| crystal | symmetry | case | method | remark | result |
|---|---|---|---|---|---|
| zinc-blende ZnTe | - | -1.5% [110] uniaxial strain | PBE | - | minimum optical phonon frequency ω<sub>min</sub> at the Γ point (imaginary modes negative) 168.5 cm-1 |
| HfGeSi<sub>4</sub>N<sub>8</sub> | F-43m, No. 216 | - | PBEsol | - | minimum optical phonon frequency ω<sub>min</sub> at the Γ point (imaginary modes negative) 184.1 cm-1; orientationally averaged electronic relative permittivity ε<sub>r</sub>,∞ 6.416; mean long-wavelength refractive index 2.533; signed birefringence (n<sub>ε</sub> − n<sub>ω</sub>) 0.000 |
| TaAl<sub>3</sub> | Cmmm, No. 65 | - | EAM (force field) | doubtful: it relaxed to a cell whose proportions differ from the given one's by over 8% | minimum optical phonon frequency ω<sub>min</sub> at the Γ point (imaginary modes negative) -56.02 cm-1 |
| iridium zinc boride Ir₂ZnB₂ | #139 | ε_biax = -1.2% in the (001) plane | PBE | - | minimum optical phonon frequency ω<sub>min</sub> at the Γ point (imaginary modes negative) 130.4 cm-1 |